First-principles data

- the gas-phase reaction [BMe2(vinyl)]2 → 2 BMe2(vinyl): PBE0-D3(BJ) (remark: not checked against measurements; the dimer is a loose pair) Δ$_{diss}$H(298 K) 13.8 kJ mol⁻¹, reaction entropy at a temperature of 298 K and a pressure of 1 bar 158 J/(mol K)
- originally adsorbate-free amorphous HfO$_{2}$ following oxygen-to-bromine exchange (0.8 O removed per nm², 2 Br added per O removed), simulation cell with a 1.20 nm² cross-section parallel to the surface: r2SCAN+rVV10 (remark: from a provisional projection; one patch of a glass that a learned potential made) ICOHP(Br-Hf), mean for added Br bonded to 2 Hf -3.09 eV, mean ICOBI per Br–Hf bond, added Br with 2 Hf neighbors 0.51